Simulation summary

an O vacancy near the interface of amorphous Al2O3 on ZnO(11-20), 5.3 Å into the amorphous Al2O3 from interface 1, at a site bonded to 3 Al by TASK (remark: one site in one model; a metastable level in HSE06; not converged with the cell's size; the same calculation in HSE06 missed its lab check) -> thermodynamic charge-state transition energy (+1/0) from the valence band top of ZnO 1.95 eV